| crystal | space group | system | method | strain energy [meV/atom] | average in-plane stress (tensile positive) [GPa] |
|---|---|---|---|---|---|
| 2H-SiC | P6_3mc | (11-20) biaxial strain, ε = -0.8% | PBE+D4 | 2.384 | -4.533 |